Sn<sub>19</sub>Ge<sub>4</sub> (space group No. 217); r²SCAN; density 5.13 g/cc; energy relative to competing phases 99 meV atom⁻¹; cohesive energy 3.27 eV atom⁻¹
Mg3B4O (space group R3m); r²SCAN; density 2.77 g/cc; energy relative to competing phases 92 meV atom⁻¹; cohesive energy 4.88 eV atom⁻¹; DOS(E<sub>F</sub>) 0.17 per eV per atom
α-strontium metatantalate; r²SCAN; density 7.64 g/cc; energy relative to competing phases -30 meV atom⁻¹; cohesive energy 7.16 eV atom⁻¹
Mg<sub>4</sub>Ni<sub>9</sub>Ge<sub>6</sub> (space group No. 191); r²SCAN; density 6.85 g/cc; energy relative to competing phases 69 meV atom⁻¹; cohesive energy 4.06 eV atom⁻¹; DOS(E<sub>F</sub>) 0.36 per eV per atom
AlSi<sub>8</sub>C<sub>8</sub>N (space group No. 156); r2SCAN+rVV10; density 3.23 g/cc; cohesive energy 6.50 eV atom⁻¹
Li<sub>2</sub>TaNbIr<sub>2</sub>Ga<sub>2</sub> (space group No. 160); r2SCAN+rVV10; density 11.85 g/cc; energy relative to competing phases -1 meV atom⁻¹; cohesive energy 5.60 eV atom⁻¹
WMoS<sub>4</sub> (space group No. 51); r2SCAN+D4; density 6.20 g/cc; energy relative to competing phases -3 meV atom⁻¹
Al<sub>4</sub>GeC<sub>4</sub> (space group No. 186); r²SCAN; density 3.64 g/cc; cohesive energy 5.47 eV atom⁻¹
Hf<sub>4</sub>B<sub>4</sub>BiS (space group No. 187); r²SCAN; density 11.93 g/cc; energy relative to competing phases 114 meV atom⁻¹; cohesive energy 6.47 eV atom⁻¹; DOS(E<sub>F</sub>) 0.22 per eV per atom
BiMnGaO5 (space group P-1); r2SCAN+U; density 7.33 g/cc; energy relative to competing phases 42 meV atom⁻¹
HfZnAl<sub>2</sub> (space group No. 123); PBEsol; density 7.65 g/cc; energy relative to competing phases -11 meV atom⁻¹; DOS(E<sub>F</sub>) 0.26 per eV per atom
triiron aluminide (space group No. 139); r²SCAN; density 6.66 g/cc; energy relative to competing phases 30 meV atom⁻¹; cohesive energy 4.55 eV atom⁻¹; DOS(E<sub>F</sub>) 0.53 per eV per atom [lab value: Fe3Al (DO3, Fm-3m): density 6.72 g/cm³ (listed for Cr-containing Fe3Al (about 5% Cr, minor Mo, Nb, Zr, B))]
Mg<sub>5</sub>ZnSn<sub>6</sub>Sb<sub>12</sub> (space group No. 82); r²SCAN; density 4.77 g/cc; energy relative to competing phases 9 meV atom⁻¹; cohesive energy 2.70 eV atom⁻¹
Mo2F (space group P-3m1); r²SCAN; density 8.82 g/cc; energy relative to competing phases 751 meV atom⁻¹; DOS(E<sub>F</sub>) 0.94 per eV per atom
GeW<sub>2</sub>O<sub>6</sub> (space group No. 14); r2SCAN+U; density 9.08 g/cc; energy relative to competing phases 25 meV atom⁻¹
Heusler ScNi<sub>2</sub>Sn; r²SCAN; density 7.80 g/cc; energy relative to competing phases 5 meV atom⁻¹; cohesive energy 4.68 eV atom⁻¹; DOS(E<sub>F</sub>) 0.57 per eV per atom
VMnRuOs (space group No. 216); r²SCAN; density 12.16 g/cc; energy relative to competing phases -8 meV atom⁻¹; DOS(E<sub>F</sub>) 0.57 per eV per atom
Ca<sub>3</sub>Cr<sub>2</sub>Si<sub>3</sub>O<sub>12</sub> (space group No. 230); r2SCAN+U; density 3.84 g/cc; energy relative to competing phases -31 meV atom⁻¹ [lab value: density 3.8 g/cm³ (garnet (uvarovite))]
Rh<sub>2</sub>AlGe<sub>2</sub> (space group No. 156); r2SCAN+rVV10; density 8.18 g/cc; cohesive energy 5.27 eV atom⁻¹; DOS(E<sub>F</sub>) 0.239 per eV per atom
ScRu4Ge4 (space group I4/mmm); r²SCAN; density 8.82 g/cc; energy relative to competing phases 109 meV atom⁻¹; cohesive energy 5.33 eV atom⁻¹; DOS(E<sub>F</sub>) 0.33 per eV per atom
monoclinic GaAlO<sub>3</sub>; r²SCAN; density 4.89 g/cc; energy relative to competing phases 2 meV atom⁻¹; cohesive energy 5.69 eV atom⁻¹
Mg<sub>13</sub>Ti<sub>5</sub>O<sub>12</sub>N<sub>6</sub> (space group No. 12); r²SCAN; density 4.08 g/cc; energy relative to competing phases 16 meV atom⁻¹; cohesive energy 5.59 eV atom⁻¹; DOS(E<sub>F</sub>) 0.11 per eV per atom
InSb<sub>2</sub>O<sub>6</sub> (space group No. 136); r2SCAN+rVV10; density 6.67 g/cc; energy relative to competing phases 97 meV atom⁻¹; cohesive energy 4.44 eV atom⁻¹; DOS(E<sub>F</sub>) 0.15 per eV per atom
KLaTe<sub>2</sub> (space group No. 166); r2SCAN+rVV10; density 4.69 g/cc; energy relative to competing phases -90 meV atom⁻¹; cohesive energy 4.28 eV atom⁻¹